monoclinic ZrO2 (P21/c), vacancy on O's site, fourfold O site, charge +2, no free-carrier scattering, 1e20 defects/cm³, 300 K, relaxation-time approximation | HSE06 (partly with r²SCAN force constants) + T-matrix and Boltzmann transport (remark: the same calculation in r2SCAN missed its lab check on dopants that give free carriers; the defect's scattering is probably a little low; the host's anharmonic force constants fit less well than usual; a lower structure may have been missed; this charge state may not be the stable one) | phonon mean-free-path threshold below which 50% of heat conduction occurs 25 nm
ZnInGaO4 (R3m), Na on Ga's site, ordered model, charge -2, no free-carrier scattering, 1e20 defects/cm³, 300 K, relaxation-time approximation | HSE06 (partly with r²SCAN force constants) + T-matrix and Boltzmann transport (remark: the same calculation in r2SCAN missed its lab check on dopants that give free carriers; the defect's scattering is probably a little low; the real, disordered material conducts heat much less well) | phonon mean-free-path threshold below which 50% of heat conduction occurs 180 nm